First-principles data

According to r2SCAN, In3 La3 Ni2 (C2/m, monoclinic) has a compression modulus of 60 GPa.
At the r2SCAN+U level, Ca1 Mo2 O4 (Pnma, orthorhombic) shows a volume per atom of 11.9 Å³ per atom.